First-principles data

GGA-PBE predicts that Al2InN3 (Cm, monoclinic) (+2.4% (010) biaxial strain, out-of-plane dimension fixed) has an E_strain of 16.54 meV atom⁻¹ and a ⟨σ_∥⟩ (tension positive) of 8.771 GPa.